At the PET-MAD-S 1.6+D3(BJ) (machine-learned potential) level, RaSrBr4 (R-3m) shows a volume of 36.8 Å³ per atom.
At the r2SCAN meta-GGA level, Sr2PdPtH8 (C2/m) shows a hole mass (harmonic mean over directions) of 0.859 m_e, a highest zone-centre vibration of the computed cell of 2145 cm⁻¹ and an energy of mixing from SrPtH4 and SrPdH4 in the Immm structure of 0.117 meV/atom.
At the PET-OMAD-S (machine-learned potential) level, Sr2CaO3 (P-3m1) shows an elastic constant C44 of 64.49 GPa, a Poisson's ratio (Hill average) of 0.239, a longitudinal speed of sound in a polycrystal of 6.150 km/s, a transverse speed of sound in a polycrystal of 3.603 km/s and an elastic Debye temperature of 475.1 K.
According to HSE06 hybrid DFT, BaSnWO6 (P312) has a lowest optical phonon at the zone centre (negative if imaginary) of 79.33 cm⁻¹.
According to HSE06 hybrid DFT, BeCdO2 (I-42d) (at 6 GPa) has a calculated smallest direct gap of 3.119 eV.
At the DFT-LDA level, SnHfO3 (R-3c) shows an energy of formation of -2.87 eV per atom.
According to HSE06 hybrid DFT, BaAl2Se4 (Cccm) (on the lattice of BaAl2S4) has a calculated smallest direct gap of 3.853 eV.
At the r2SCAN meta-GGA level, TaZrSi (Fmmm) shows a density of 9.557 g/cm³, a mean distance to the nearest neighbour of 2.675 Å, a lattice constant a of 5.181 Å, a lattice constant b of 8.793 Å, a lattice constant c of 9.161 Å and a mean distance from the Zr site to its 15 nearest neighbours of 3.102 Å.